Simulation summary

crystal & symmetry & case & method & total spin population on the Ga atoms [electrons] & total spin population on the In atoms [electrons] & total spin population on the O atoms [electrons] & total spin population on the Tc atoms [electrons] & total spin population on the Zn atoms [electrons] \\
\hline
InGaZnO4 & P2/m & Tc on Ga's site, Ga and Zn ordered in rows, charge +3, spin 1/2, about Cs symmetry & HSE06 & 0.01 & 0.01 & 0.28 & 0.70 & 0.00 \\